Computed values

monoclinic RbH2PO4 (space group P21/c) | r2SCAN shifted to the HSE06 gap | direct absorption onset at α = 1 μm⁻¹: 8.33 eV | calculated offset of the absorption onset above the band gap: 1.20 eV | direct absorption onset at α = 10 μm⁻¹: 9.06 eV | direct absorption coefficient at 589 nm: 0.00 per μm | ideal solar cell efficiency η (thickness L = 0.5 μm, direct absorption): 0.0 %
RbAtF (space group I4/mmm) | r2SCAN+rVV10 | electron band mass: 0.72 m_e